Calculated properties

HISS predicts that interstitial H near the orthorhombic HfO2(100)/amorphous SiO2 interface (6.1 Å into orthorhombic HfO2 from interface 2, bonded to 1 O in charge state +1 and to 2 Hf in charge state -1) (remark: one site in one model; shallow levels aren't counted; its depth differs with its charge) has a lowest-formation-energy charge state at the VBM of orthorhombic HfO2 of 1 e and a lowest-formation-energy charge state at the CBM of orthorhombic HfO2 of -1 e.